Computed values

Calculations on Cu3VSe4 (P-43m) with PBEsol yield an electron effective mass of 1.46 m_0.
Calculations on rock-salt lithium chloride (Fm-3m) with PBEsol yield an electron effective mass of 0.46 m_0.